Relaxed structures from a DFT study of H2 adsorbed on Si-terminated TaSi2(10-12) precovered with 5.2 Cl per nm²

They can include metastable forms and reference structures, such as a clean host or a free molecule. Learned potentials proposed many of the starting structures, and made any amorphous part.

A slab (Cl8H2Si60Ta27), relaxed in rev-vdW-DF2 with the first 45 atoms held:
97
Lattice="14.3049 0 0 -4.6427 10.6756 0 0 0 25" pbc="T T F"
Si 10.787 1.638 6
Si 6.519 2.264 6.038
Si -0.298 5.197 6
Si 9.74 5.822 6.038
Si 2.923 8.755 6
Si -1.344 9.381 6.038
Si 13.721 0.529 6.488
Si 2.636 4.087 6.488
Si 5.857 7.646 6.488
Ta 8.317 0.564 6.88
Si 4.068 1.101 6.86
Ta 11.538 4.123 6.88
Si 7.289 4.66 6.86
Ta 0.454 7.681 6.88
Si 10.509 8.218 6.86
Ta 0.257 3.004 7.31
Ta 3.478 6.563 7.31
Ta 6.698 10.121 7.31
Ta 1.67 0.107 7.74
Ta 4.891 3.665 7.74
Ta 8.112 7.224 7.74
Si 9.069 3.049 7.759
Si -2.015 6.607 7.759
Si 1.205 10.166 7.759
Si 12.182 1.921 8.132
Si 1.098 5.48 8.132
Si 4.319 9.038 8.132
Si 6.761 2.045 8.581
Si 2.493 2.671 8.62
Si 9.981 5.604 8.581
Si 5.714 6.229 8.62
Si -1.103 9.162 8.581
Si 8.935 9.788 8.62
Si 9.695 0.936 9.069
Si -1.389 4.494 9.069
Si 1.831 8.053 9.069
Si 0.042 1.508 9.442
Si 3.263 5.067 9.442
Si 6.483 8.625 9.442
Ta 4.291 0.971 9.461
Ta 7.512 4.53 9.461
Ta 10.733 8.088 9.461
Ta 10.536 3.411 9.891
Ta -0.548 6.97 9.891
Ta 2.672 10.528 9.891
Ta 11.955 0.524 10.279
Si 5.057 3.447 10.319
Ta 0.867 4.075 10.278
Si 8.273 7.005 10.319
Ta 4.09 7.643 10.282
Si -2.805 10.568 10.319
Si 8.181 2.325 10.693
Si 11.398 5.883 10.695
Si 0.322 9.434 10.7
Si 12.78 3.087 11.132
Si 1.689 6.639 11.141
Si 4.917 10.203 11.129
Si 2.668 2.454 11.245
Si 5.888 6.007 11.243
Si 9.106 9.567 11.244
Si 5.682 1.357 11.742
Si 8.898 4.914 11.749
Si -2.194 8.476 11.738
Ta 0.247 1.424 11.986
Ta 3.477 4.98 11.988
Ta 6.69 8.54 11.982
Si 10.413 1.863 12.162
Si -0.664 5.435 12.166
Si 2.566 8.981 12.179
Ta 3.321 0.252 12.414
Ta 6.545 3.807 12.415
Ta 9.759 7.369 12.411
Ta 7.951 0.828 12.803
Ta 11.168 4.381 12.807
Ta 0.059 7.968 12.844
Si 12.183 0.326 12.902
Si 1.075 3.839 12.92
Si 4.352 7.443 12.908
Si 4.196 2.809 13.13
Si 7.407 6.371 13.131
Si -3.681 9.934 13.135
Si 8.856 3.12 13.487
Si -2.251 6.676 13.482
Si 0.993 10.258 13.486
Si 1.82 6.246 13.552
Si 12.972 2.714 13.728
Si 5.18 9.895 13.725
Cl 9.756 8.708 14.744
Cl 3.34 1.585 14.754
Cl 6.574 5.14 14.755
Cl 6.745 0.474 15.139
Cl 9.964 4.01 15.139
Cl -1.2 7.653 15.136
Cl -0.973 2.31 15.776
Cl 5.525 9.486 15.775
H 3.825 6.744 16.518
H 3.426 6.141 16.725

A slab (Cl8H2Si60Ta27), relaxed in rev-vdW-DF2 with the first 45 atoms held:
97
Lattice="14.3049 0 0 -4.6427 10.6756 0 0 0 25" pbc="T T F"
Si 10.787 1.638 6
Si 6.519 2.264 6.038
Si -0.298 5.197 6
Si 9.74 5.822 6.038
Si 2.923 8.755 6
Si -1.344 9.381 6.038
Si 13.721 0.529 6.488
Si 2.636 4.087 6.488
Si 5.857 7.646 6.488
Ta 8.317 0.564 6.88
Si 4.068 1.101 6.86
Ta 11.538 4.123 6.88
Si 7.289 4.66 6.86
Ta 0.454 7.681 6.88
Si 10.509 8.218 6.86
Ta 0.257 3.004 7.31
Ta 3.478 6.563 7.31
Ta 6.698 10.121 7.31
Ta 1.67 0.107 7.74
Ta 4.891 3.665 7.74
Ta 8.112 7.224 7.74
Si 9.069 3.049 7.759
Si -2.015 6.607 7.759
Si 1.205 10.166 7.759
Si 12.182 1.921 8.132
Si 1.098 5.48 8.132
Si 4.319 9.038 8.132
Si 6.761 2.045 8.581
Si 2.493 2.671 8.62
Si 9.981 5.604 8.581
Si 5.714 6.229 8.62
Si -1.103 9.162 8.581
Si 8.935 9.788 8.62
Si 9.695 0.936 9.069
Si -1.389 4.494 9.069
Si 1.831 8.053 9.069
Si 0.042 1.508 9.442
Si 3.263 5.067 9.442
Si 6.483 8.625 9.442
Ta 4.291 0.971 9.461
Ta 7.512 4.53 9.461
Ta 10.733 8.088 9.461
Ta 10.536 3.411 9.891
Ta -0.548 6.97 9.891
Ta 2.672 10.528 9.891
Ta 11.954 0.526 10.282
Si 5.058 3.451 10.318
Ta 0.87 4.083 10.279
Si 8.278 7.006 10.319
Ta 4.088 7.633 10.277
Si -2.812 10.563 10.32
Si 8.186 2.317 10.7
Si 11.402 5.884 10.693
Si 0.313 9.442 10.695
Si 12.781 3.087 11.128
Si 1.696 6.645 11.132
Si 4.91 10.199 11.143
Si 2.664 2.45 11.244
Si 5.889 6.012 11.245
Si 9.109 9.566 11.243
Si 5.669 1.359 11.738
Si 8.903 4.916 11.741
Si -2.187 8.473 11.75
Ta 0.249 1.423 11.982
Ta 3.468 4.984 11.985
Ta 6.697 8.539 11.988
Si 10.429 1.864 12.18
Si -0.671 5.421 12.162
Si 2.556 8.993 12.166
Ta 3.317 0.252 12.412
Ta 6.542 3.811 12.413
Ta 9.766 7.365 12.414
Ta 7.922 0.851 12.844
Ta 11.171 4.387 12.802
Ta 0.084 7.94 12.807
Si 12.216 0.326 12.908
Si 1.1 3.884 12.902
Si 4.295 7.397 12.919
Si 4.183 2.818 13.134
Si 7.416 6.367 13.129
Si -3.677 9.929 13.133
Si 8.856 3.142 13.486
Si -2.229 6.679 13.486
Si 0.969 10.235 13.483
Si 5.036 9.799 13.555
Si 13.041 2.778 13.724
Si 1.885 6.27 13.728
Cl 3.321 1.596 14.743
Cl 9.79 8.691 14.75
Cl 6.56 5.143 14.753
Cl 6.662 0.536 15.137
Cl 9.965 4.035 15.138
Cl -1.123 7.57 15.14
Cl -0.927 2.376 15.777
Cl 2.243 5.864 15.776
H 1.287 0.351 17.006
H -2.883 10.472 17.193

A slab (Cl8H2Si60Ta27), relaxed in rev-vdW-DF2 with the first 45 atoms held:
97
Lattice="14.3049 0 0 -4.6427 10.6756 0 0 0 25" pbc="T T F"
Si 10.787 1.638 6
Si 6.519 2.264 6.038
Si -0.298 5.197 6
Si 9.74 5.822 6.038
Si 2.923 8.755 6
Si -1.344 9.381 6.038
Si 13.721 0.529 6.488
Si 2.636 4.087 6.488
Si 5.857 7.646 6.488
Ta 8.317 0.564 6.88
Si 4.068 1.101 6.86
Ta 11.538 4.123 6.88
Si 7.289 4.66 6.86
Ta 0.454 7.681 6.88
Si 10.509 8.218 6.86
Ta 0.257 3.004 7.31
Ta 3.478 6.563 7.31
Ta 6.698 10.121 7.31
Ta 1.67 0.107 7.74
Ta 4.891 3.665 7.74
Ta 8.112 7.224 7.74
Si 9.069 3.049 7.759
Si -2.015 6.607 7.759
Si 1.205 10.166 7.759
Si 12.182 1.921 8.132
Si 1.098 5.48 8.132
Si 4.319 9.038 8.132
Si 6.761 2.045 8.581
Si 2.493 2.671 8.62
Si 9.981 5.604 8.581
Si 5.714 6.229 8.62
Si -1.103 9.162 8.581
Si 8.935 9.788 8.62
Si 9.695 0.936 9.069
Si -1.389 4.494 9.069
Si 1.831 8.053 9.069
Si 0.042 1.508 9.442
Si 3.263 5.067 9.442
Si 6.483 8.625 9.442
Ta 4.291 0.971 9.461
Ta 7.512 4.53 9.461
Ta 10.733 8.088 9.461
Ta 10.536 3.411 9.891
Ta -0.548 6.97 9.891
Ta 2.672 10.528 9.891
Ta 11.952 0.525 10.282
Si 5.056 3.455 10.318
Ta 0.872 4.084 10.281
Si 8.276 7.013 10.319
Ta 4.089 7.64 10.275
Si -2.812 10.565 10.32
Si 8.188 2.32 10.697
Si 11.404 5.885 10.694
Si 0.301 9.454 10.689
Si 12.783 3.089 11.131
Si 1.696 6.644 11.13
Si 4.913 10.212 11.134
Si 5.893 6.013 11.237
Si 9.113 9.572 11.247
Si 2.664 2.451 11.256
Si 5.668 1.377 11.715
Si 8.906 4.935 11.73
Si -2.182 8.473 11.752
Ta 0.25 1.423 11.989
Ta 3.47 4.979 11.99
Ta 6.69 8.543 11.985
Si 10.449 1.875 12.185
Si -0.662 5.429 12.165
Si 2.601 8.928 12.174
Ta 3.336 0.244 12.396
Ta 6.545 3.818 12.411
Ta 9.765 7.371 12.419
Ta 11.173 4.39 12.806
Ta 0.098 7.954 12.819
Si 12.212 0.325 12.909
Ta 7.938 0.847 12.871
Si 1.107 3.893 12.908
Si 4.35 7.392 12.902
Si 4.211 2.812 13.132
Si 7.416 6.376 13.133
Si -3.665 9.937 13.137
Si 1.039 10.264 13.421
Si 8.861 3.162 13.452
Si -2.234 6.68 13.49
Si 13.068 2.811 13.73
Si 1.931 6.322 13.73
Si 5.094 9.789 13.682
H 7.365 0.718 14.715
H 8.211 0.968 14.771
Cl 3.476 1.546 14.768
Cl 6.566 5.157 14.753
Cl 9.794 8.709 14.755
Cl 9.949 3.992 15.141
Cl -1.109 7.569 15.132
Cl 5.365 9.417 15.747
Cl -0.913 2.387 15.777
Cl 2.305 5.926 15.773

A slab (Cl8H2Si60Ta27), relaxed in rev-vdW-DF2 with the first 45 atoms held:
97
Lattice="14.3049 0 0 -4.6427 10.6756 0 0 0 25" pbc="T T F"
Si 10.787 1.638 6
Si 6.519 2.264 6.038
Si -0.298 5.197 6
Si 9.74 5.822 6.038
Si 2.923 8.755 6
Si -1.344 9.381 6.038
Si 13.721 0.529 6.488
Si 2.636 4.087 6.488
Si 5.857 7.646 6.488
Ta 8.317 0.564 6.88
Si 4.068 1.101 6.86
Ta 11.538 4.123 6.88
Si 7.289 4.66 6.86
Ta 0.454 7.681 6.88
Si 10.509 8.218 6.86
Ta 0.257 3.004 7.31
Ta 3.478 6.563 7.31
Ta 6.698 10.121 7.31
Ta 1.67 0.107 7.74
Ta 4.891 3.665 7.74
Ta 8.112 7.224 7.74
Si 9.069 3.049 7.759
Si -2.015 6.607 7.759
Si 1.205 10.166 7.759
Si 12.182 1.921 8.132
Si 1.098 5.48 8.132
Si 4.319 9.038 8.132
Si 6.761 2.045 8.581
Si 2.493 2.671 8.62
Si 9.981 5.604 8.581
Si 5.714 6.229 8.62
Si -1.103 9.162 8.581
Si 8.935 9.788 8.62
Si 9.695 0.936 9.069
Si -1.389 4.494 9.069
Si 1.831 8.053 9.069
Si 0.042 1.508 9.442
Si 3.263 5.067 9.442
Si 6.483 8.625 9.442
Ta 4.291 0.971 9.461
Ta 7.512 4.53 9.461
Ta 10.733 8.088 9.461
Ta 10.536 3.411 9.891
Ta -0.548 6.97 9.891
Ta 2.672 10.528 9.891
Ta 11.954 0.525 10.286
Si 5.055 3.471 10.318
Ta 0.869 4.09 10.283
Si 8.283 7.02 10.323
Ta 4.088 7.645 10.284
Si -2.803 10.562 10.32
Si 8.195 2.324 10.703
Si 11.4 5.9 10.685
Si 0.316 9.41 10.693
Si 12.781 3.092 11.131
Si 1.693 6.66 11.145
Si 4.911 10.223 11.154
Si 2.662 2.454 11.253
Si 5.898 6.032 11.25
Si 9.12 9.568 11.265
Si 5.7 1.417 11.681
Si 8.921 4.945 11.724
Si -2.171 8.472 11.75
Ta 0.249 1.424 11.995
Ta 3.475 4.993 11.986
Ta 6.698 8.557 11.987
Si -0.663 5.424 12.137
Si 10.466 1.89 12.195
Si 2.561 8.976 12.174
Ta 3.373 0.256 12.373
Ta 6.556 3.836 12.407
Ta 9.81 7.357 12.406
Ta 11.198 4.436 12.813
Si 12.209 0.316 12.917
Ta 7.95 0.869 12.892
Si 1.088 3.848 12.902
Si 4.315 7.405 12.913
Ta 0.106 7.993 12.891
Si 4.226 2.816 13.114
Si 7.438 6.397 13.135
Si -3.616 9.943 13.131
Si 8.877 3.184 13.447
Si 1.052 10.34 13.5
Si -2.106 6.742 13.569
Si 13.026 2.789 13.729
Si 1.761 6.123 13.717
Si 5.081 9.763 13.702
H 7.387 0.83 14.737
Cl 6.579 5.168 14.745
H 8.244 1.013 14.79
Cl 3.51 1.545 14.754
Cl 9.927 8.67 14.754
Cl 9.953 4.025 15.133
Cl 0.757 9.052 15.288
Cl -0.948 2.373 15.774
Cl 2.174 5.794 15.761
Cl 5.402 9.422 15.764

A slab (Cl8H2Si60Ta27), relaxed in rev-vdW-DF2 with the first 45 atoms held:
97
Lattice="14.3049 0 0 -4.6427 10.6756 0 0 0 25" pbc="T T F"
Si 10.787 1.638 6
Si 6.519 2.264 6.038
Si -0.298 5.197 6
Si 9.74 5.822 6.038
Si 2.923 8.755 6
Si -1.344 9.381 6.038
Si 13.721 0.529 6.488
Si 2.636 4.087 6.488
Si 5.857 7.646 6.488
Ta 8.317 0.564 6.88
Si 4.068 1.101 6.86
Ta 11.538 4.123 6.88
Si 7.289 4.66 6.86
Ta 0.454 7.681 6.88
Si 10.509 8.218 6.86
Ta 0.257 3.004 7.31
Ta 3.478 6.563 7.31
Ta 6.698 10.121 7.31
Ta 1.67 0.107 7.74
Ta 4.891 3.665 7.74
Ta 8.112 7.224 7.74
Si 9.069 3.049 7.759
Si -2.015 6.607 7.759
Si 1.205 10.166 7.759
Si 12.182 1.921 8.132
Si 1.098 5.48 8.132
Si 4.319 9.038 8.132
Si 6.761 2.045 8.581
Si 2.493 2.671 8.62
Si 9.981 5.604 8.581
Si 5.714 6.229 8.62
Si -1.103 9.162 8.581
Si 8.935 9.788 8.62
Si 9.695 0.936 9.069
Si -1.389 4.494 9.069
Si 1.831 8.053 9.069
Si 0.042 1.508 9.442
Si 3.263 5.067 9.442
Si 6.483 8.625 9.442
Ta 4.291 0.971 9.461
Ta 7.512 4.53 9.461
Ta 10.733 8.088 9.461
Ta 10.536 3.411 9.891
Ta -0.548 6.97 9.891
Ta 2.672 10.528 9.891
Ta 11.955 0.524 10.279
Si 5.057 3.447 10.319
Ta 0.867 4.075 10.277
Si 8.273 7.005 10.319
Ta 4.09 7.643 10.282
Si -2.805 10.568 10.319
Si 8.181 2.325 10.693
Si 11.398 5.883 10.695
Si 0.322 9.434 10.7
Si 12.78 3.087 11.132
Si 1.689 6.639 11.141
Si 4.917 10.203 11.129
Si 2.668 2.454 11.245
Si 5.888 6.007 11.243
Si 9.106 9.567 11.244
Si 5.682 1.357 11.742
Si 8.898 4.914 11.749
Si -2.194 8.476 11.738
Ta 0.247 1.424 11.986
Ta 3.477 4.98 11.988
Ta 6.69 8.54 11.981
Si 10.412 1.863 12.162
Si -0.664 5.435 12.166
Si 2.566 8.982 12.18
Ta 3.321 0.252 12.414
Ta 6.545 3.807 12.415
Ta 9.759 7.369 12.411
Ta 7.951 0.828 12.803
Ta 11.168 4.382 12.807
Ta 0.059 7.968 12.843
Si 12.184 0.327 12.902
Si 1.075 3.839 12.919
Si 4.352 7.443 12.908
Si 4.196 2.809 13.13
Si 7.407 6.371 13.131
Si -3.681 9.934 13.135
Si 8.856 3.121 13.487
Si -2.251 6.676 13.482
Si 0.993 10.258 13.486
Si 1.821 6.247 13.552
Si 12.972 2.714 13.728
Si 5.182 9.898 13.724
Cl 9.756 8.708 14.744
Cl 3.34 1.585 14.754
Cl 6.573 5.141 14.755
Cl 6.746 0.474 15.139
Cl 9.963 4.01 15.139
Cl -1.2 7.653 15.136
Cl -0.972 2.311 15.776
Cl 5.533 9.495 15.775
H 3.821 6.848 16.521
H 3.406 6.259 16.738

A slab (Cl8H2Si60Ta27), relaxed in rev-vdW-DF2 with the first 45 atoms held:
97
Lattice="14.3049 0 0 -4.6427 10.6756 0 0 0 22.5" pbc="T T F"
Si 10.787 1.638 6
Si 6.519 2.264 6.038
Si -0.298 5.197 6
Si 9.74 5.822 6.038
Si 2.923 8.755 6
Si -1.344 9.381 6.038
Si 13.721 0.529 6.488
Si 2.636 4.087 6.488
Si 5.857 7.646 6.488
Ta 8.317 0.564 6.88
Si 4.068 1.101 6.86
Ta 11.538 4.123 6.88
Si 7.289 4.66 6.86
Ta 0.454 7.681 6.88
Si 10.509 8.218 6.86
Ta 0.257 3.004 7.31
Ta 3.478 6.563 7.31
Ta 6.698 10.121 7.31
Ta 1.67 0.107 7.74
Ta 4.891 3.665 7.74
Ta 8.112 7.224 7.74
Si 9.069 3.049 7.759
Si -2.015 6.607 7.759
Si 1.205 10.166 7.759
Si 12.182 1.921 8.132
Si 1.098 5.48 8.132
Si 4.319 9.038 8.132
Si 6.761 2.045 8.581
Si 2.493 2.671 8.62
Si 9.981 5.604 8.581
Si 5.714 6.229 8.62
Si -1.103 9.162 8.581
Si 8.935 9.788 8.62
Si 9.695 0.936 9.069
Si -1.389 4.494 9.069
Si 1.831 8.053 9.069
Si 0.042 1.508 9.442
Si 3.263 5.067 9.442
Si 6.483 8.625 9.442
Ta 4.291 0.971 9.461
Ta 7.512 4.53 9.461
Ta 10.733 8.088 9.461
Ta 10.536 3.411 9.891
Ta -0.548 6.97 9.891
Ta 2.672 10.528 9.891
Ta 11.952 0.523 10.276
Si 5.04 3.437 10.309
Ta 0.869 4.079 10.288
Si 8.271 7.001 10.325
Ta 4.092 7.641 10.281
Si -2.806 10.578 10.317
Si 8.176 2.323 10.693
Si 11.4 5.881 10.695
Si 0.318 9.44 10.701
Si 12.779 3.082 11.132
Si 1.704 6.633 11.137
Si 4.912 10.205 11.133
Si 2.698 2.464 11.243
Si 5.881 6.003 11.246
Si 9.09 9.557 11.234
Si 5.658 1.381 11.733
Si 8.879 4.907 11.761
Si -2.194 8.464 11.762
Ta 0.257 1.423 11.989
Ta 3.485 4.949 12.01
Ta 6.68 8.539 11.989
Si 10.409 1.865 12.178
Si -0.666 5.427 12.158
Si 2.533 8.991 12.188
Ta 3.314 0.255 12.409
Ta 6.512 3.801 12.406
Ta 9.759 7.357 12.421
Ta 7.933 0.83 12.803
Ta 11.163 4.382 12.803
Ta 0.084 7.944 12.808
Si 12.199 0.34 12.9
Si 1.117 3.921 12.92
Si 4.32 7.463 12.898
Si 7.392 6.37 13.137
Si -3.715 9.917 13.096
Si 4.082 2.692 13.244
Si 8.832 3.118 13.491
Si -2.229 6.667 13.491
Si 0.948 10.282 13.5
Si -1.217 2.836 13.733
Si 1.969 6.354 13.73
Si 5.178 9.922 13.728
Cl 6.513 5.142 14.738
Cl 9.787 8.709 14.754
H 2.951 0.423 15.095
Cl 6.737 0.494 15.136
Cl 9.958 4.01 15.13
Cl -1.102 7.553 15.142
H -1.729 10.368 15.305
Cl -0.903 2.387 15.773
Cl 2.368 5.989 15.771
Cl 5.526 9.498 15.768

A slab (Cl8Si60Ta27), relaxed in rev-vdW-DF2 with the first 45 atoms held:
95
Lattice="14.3049 0 0 -4.6427 10.6756 0 0 0 25" pbc="T T F"
Si 10.787 1.638 6
Si 6.519 2.264 6.038
Si -0.298 5.197 6
Si 9.74 5.822 6.038
Si 2.923 8.755 6
Si -1.344 9.381 6.038
Si 13.721 0.529 6.488
Si 2.636 4.087 6.488
Si 5.857 7.646 6.488
Ta 8.317 0.564 6.88
Si 4.068 1.101 6.86
Ta 11.538 4.123 6.88
Si 7.289 4.66 6.86
Ta 0.454 7.681 6.88
Si 10.509 8.218 6.86
Ta 0.257 3.004 7.31
Ta 3.478 6.563 7.31
Ta 6.698 10.121 7.31
Ta 1.67 0.107 7.74
Ta 4.891 3.665 7.74
Ta 8.112 7.224 7.74
Si 9.069 3.049 7.759
Si -2.015 6.607 7.759
Si 1.205 10.166 7.759
Si 12.182 1.921 8.132
Si 1.098 5.48 8.132
Si 4.319 9.038 8.132
Si 6.761 2.045 8.581
Si 2.493 2.671 8.62
Si 9.981 5.604 8.581
Si 5.714 6.229 8.62
Si -1.103 9.162 8.581
Si 8.935 9.788 8.62
Si 9.695 0.936 9.069
Si -1.389 4.494 9.069
Si 1.831 8.053 9.069
Si 0.042 1.508 9.442
Si 3.263 5.067 9.442
Si 6.483 8.625 9.442
Ta 4.291 0.971 9.461
Ta 7.512 4.53 9.461
Ta 10.733 8.088 9.461
Ta 10.536 3.411 9.891
Ta -0.548 6.97 9.891
Ta 2.672 10.528 9.891
Ta 11.955 0.524 10.279
Si 5.057 3.447 10.319
Ta 0.867 4.075 10.277
Si 8.273 7.005 10.319
Ta 4.09 7.643 10.282
Si -2.805 10.568 10.319
Si 8.181 2.325 10.693
Si 11.398 5.883 10.695
Si 0.322 9.434 10.699
Si 12.78 3.087 11.132
Si 1.689 6.64 11.143
Si 4.917 10.203 11.129
Si 2.668 2.454 11.245
Si 5.888 6.007 11.243
Si 9.106 9.567 11.244
Si 5.683 1.357 11.741
Si 8.898 4.914 11.749
Si -2.194 8.476 11.737
Ta 0.247 1.424 11.986
Ta 3.477 4.98 11.988
Ta 6.69 8.54 11.981
Si 10.413 1.863 12.162
Si -0.664 5.435 12.166
Si 2.566 8.981 12.179
Ta 3.321 0.252 12.414
Ta 6.545 3.807 12.415
Ta 9.759 7.369 12.411
Ta 7.951 0.828 12.802
Ta 11.168 4.382 12.806
Ta 0.059 7.968 12.844
Si 12.184 0.326 12.902
Si 1.075 3.839 12.919
Si 4.353 7.444 12.907
Si 4.196 2.809 13.13
Si 7.407 6.371 13.131
Si -3.682 9.934 13.135
Si 8.856 3.121 13.487
Si -2.251 6.677 13.482
Si 0.992 10.258 13.486
Si 1.819 6.245 13.554
Si 12.971 2.713 13.728
Si 5.18 9.896 13.725
Cl 9.756 8.708 14.744
Cl 3.34 1.584 14.753
Cl 6.574 5.141 14.756
Cl 6.745 0.475 15.138
Cl 9.963 4.01 15.139
Cl -1.202 7.654 15.136
Cl -0.975 2.309 15.776
Cl 5.525 9.486 15.773
